DFT results

Q: What does r2SCAN+rVV10 give for an F atom (bonded to C; F-C 1.39 Å; one of 3 alike) of intact adsorbed hexafluorobutadiene on β-Si₃N₄ (0001) surface without adsorbates (at a coverage of 0.67/nm²) (remark: the surface is metastable, as it has a lower form; at best metastable, as a reacted form is lower)?
A: The height relative to the topmost heavy atom of the surface before adsorption is 2.1 angstrom.